Computed values

formula; space group; system; method; result
trigonal ordered Sn0.125Ge0.625Si0.25; No. 156; P3m1 configuration, 30% heteroatomic pairs; GFN1-xTB (tight binding); theoretical band gap 0.00 eV
orthorhombic N5Sc4Y; No. 71; -; r²SCAN; "density 4.665 g/cm³; mean distance to the nearest neighbour 2.249 Å; lattice constant a 3.234 Å; lattice constant b 4.600 Å; lattice constant c 16.21 Å; mean distance from the Y site to its 6 nearest neighbours 2.348 Å"
cubic ordered PbHf0.5Zr0.5O3; No. 225; -; r²SCAN; mean electron mass 0.29 electron masses
rhombohedral FePt3Si4; No. 146; -; GGA-PBEsol; volume 13.4 Å³ per atom
BiSbSeTe2; R3m; -; PBE+D3(BJ); lowest optical phonon at the zone centre (negative if imaginary) 44.71 cm⁻¹
double perovskite strontium magnesium tungstate; No. 87; (001) plane strained biaxially by -1%; GGA-PBE; volume 12.6 Å³ per atom
Li2Cu2SeTe; P4mm; -; PET-OMAD-S (machine-learned potential); volume 17.0 Å³ per atom
orthorhombic B4MoTi; No. 47; -; GGA-PBE; density of states within about 0.2 eV of the Fermi level 0.335 states/eV per atom